First-principles data

ScAm2NbO6 (P21/c) by r2SCAN meta-GGA -> sizes of spin moments (with spin-orbit coupling, Am) 5.78 μB
AgIr2O6 (P-31m) by r2SCAN meta-GGA (remark: metallic, and in good metals electrons carry most of the heat) -> bulk over shear modulus 2.66, longitudinal sound speed 4.03 km/s, transverse sound speed 2.02 km/s, mean sound speed 2.26 km/s, Debye temperature 293 K, minimum lattice thermal conductivity 0.85 W/(m K)